compound & case & theory & remark & result \\
\hline
a free-standing (001) film of 4 cation layers cut from polar orthorhombic (Pca21) HfO2 & polar axis c, 1×2 cell, with 1 × (O²⁻ added on the positive face and O²⁻ taken off on the negative face) per 52 Å² cell, faces named by its polarization as cut & HSE06 on r2SCAN+rVV10 geometries & not checked against measurements; the film left that phase as it relaxed, and what it became depends on the search; rough, as the bare film leaves this phase & reaction energy per pair of charges placed on the surfaces, relative to the clean slab (negative if favourable) 0.615 eV \\
substrate-free ZrO2 film with a thickness of 6 cation layers, cut parallel to the (001) plane of the polar Pca21 crystal & polar along c, 1 O removed from each face per 27 Å² cell and 2 F added per O removed, polarity labels refer to the as-cut slab & one-shot HSE06 on r2SCAN+rVV10 orbitals and geometries & not checked against measurements; the film left that phase as it relaxed, and what it became depends on the search; rough, as the bare film leaves this phase & ΔE per O → 2 F exchange vs. the bare slab (HF in, H2O out, negative if favorable) -2.923 eV \\
substrate-free Hf0.5Zr0.5O2 film with a thickness of 12 cation layers, cut parallel to the (001) plane of the polar Pca21 crystal & polarization along c, alternating Hf and Zr planes, 1 F⁻ adsorbed on the positive surface and as many O replaced by F on the negative surface per 26 Å² cell & LDA on r2SCAN+rVV10 geometries & not checked against measurements; rough, as the bare film leaves this phase & ΔE per added surface charge pair vs. the bare slab (HF consumed, H2O released, ΔE < 0 is favorable) -2.956 eV \\